DFT results

CaAuCd3 [I4mm] by DFT-r2SCAN → formation enthalpy -0.38 eV/atom
Ag2CuIn3 [P3m1] by OFR2 (remark: doubtful: it includes the strain energy of another functional's geometry) → formation enthalpy 0.11 eV/atom